Calculated properties

Calculations on Fr2Se in Fm-3m with HSEsol yield a theoretical lowest direct bandgap of 2.588 eV.
Calculations on a neutral vacant copper site (next to 8 Cu and 2 Zn) in YCu11Zn in P-1 (26-atom host supercell) with LDA yield an average DOS within approximately ±0.4 eV of the Fermi level of 0.377 states/eV per atom.